Computed values

## WS₃ (tungsten sulfide) in #130
LDA results
remark: doubtful: it includes the strain energy of another functional's geometry
energy relative to the P6/mmm structure: -254.7 meV/atom